r²SCAN+rVV10 predicts that trigonal LaAgTe<sub>2</sub> [P3m1] has an atomic volume of 34 Å³/atom.
LDA predicts that monoclinic ordered BaCd<sub>0.8</sub>Zn<sub>1.2</sub>O<sub>3</sub> [C2/m] has an atomic volume of 14 Å³/atom.
r²SCAN+rVV10 gives orthorhombic La<sub>2</sub>TeS<sub>2</sub> [Immm] an atomic volume of 36 Å³/atom.
r2SCAN gives tetragonal PaRhSi<sub>3</sub> [I4mm] an atomic volume of 17 Å³/atom.